Simulation summary

r2SCAN predicts that a Li_Ga center in hexagonal Al3Ga2Ba3 (P63/mmc, #194) (substitution level 1/8) has a unit-cell edge length a of 5.986 Å, a unit cell dimension c of 14.69 Å, a mean dopant-site bond length (CN = 3) of 2.689 Å and a change in average atomic volume of 1.049 %.

MACE-MPA-0 (machine-learned potential) gives BaIn2Ir4Sn4 (I-42m) a bulk modulus K of 110 GPa.

BEEF-vdW gives P substituting for B in Ti2TaB6 (P6/mmm) (1 in 18) a DOS near EF (about ±0.4 eV) of 0.287 states/eV per atom.

SevenNet-l3i5 (machine-learned potential) gives triclinic In3YLa2Se4S2 (P-1, #2) an enthalpy of mixing ΔH_mix from the C2/m end members La2YIn3S6 and La2YIn3Se6 of -4.403 meV atom⁻¹.

r2SCAN-L predicts that rhombohedral manganese selenide (R-3m, #166) (remark: not the ground state) has a DOS near EF (about ±0.4 eV) of 0.576 states/eV per atom, a spin polarisation of the electronic states near the Fermi level of 12.32 % and a max. atomic spin moment ms of 4.086 Bohr magnetons.

optB88-vdW gives a Sn_Ga^0 center in trigonal Sn2Ga3PtCa3 (P31m, #157) (27-atom cell, chemical potentials of the pure elements) (remark: doubtful: it includes the strain energy of another functional's geometry) a defect formation energy of 0.37 eV.

PBEsol gives the (11-20) surface of Co2AuCu3Sn6 (P312) (3.5 Å film) a WF of 4.54 eV.

r2SCAN predicts that a Ti_i^0 center in orthorhombic ordered Hf0.5Ti1.5Ga (Pmc21, #26) (24-atom supercell) has a largest host-atom relaxation distance of 1.050 Å.

PBEsol gives the (010) surface of InAlSe2 (Cc) (8.7 Å film) a surface energy γ of 0.17 J m-2.

vdW-DF-cx predicts that a (110)-oriented tetragonal RuLa5Se4 surface (I4/m, #87) (13.4 Å thick) (remark: doubtful: it includes the strain energy of another functional's geometry) has a surface energy γ of 0.79 J m-2.

r2SCAN predicts that a (100)-oriented tetragonal Pt2MnZr surface (I4/mmm, #139) (8.0 Å thick) has a DOS near EF (about ±0.2 eV) of 0.668 states/eV per atom, a spin polarisation of the electronic states near the Fermi level of -4.28 % and a max. atomic spin moment ms of 4.571 Bohr magnetons.

PBEsol predicts that tetragonal LaMg3Ca2 (P4/mmm, #123) has a frequency of the lowest Γ-point optical mode (negative values denote imaginary frequencies) of 78.06 1/cm.

r2SCAN+rVV10 gives Pb4SSe3 (P21/m) a formation enthalpy of -0.68 eV atom⁻¹.

r2SCAN+rVV10 gives an Ir_Ru center in rhombohedral RuCa3NaO6 (R-3c, #167) (substitution level 1/4) (remark: not the ground state) a cell spin magnetic moment of 11 Bohr magnetons and a max. atomic spin moment ms of 1.745 Bohr magnetons.

HISS predicts that a (11-20)-oriented hexagonal MnYC2 surface (P63/mmc, #194) (5.0 Å thick) has a computed electronic band gap of 0.00 eV.

SevenNet-l3i5 (machine-learned potential) gives a neutral Ga-on-In antisite (site 1 of 2) in In2GaAl3Sb6 (Pm) (24-atom cell, from the pure elements) a defect formation energy of -0.02 eV.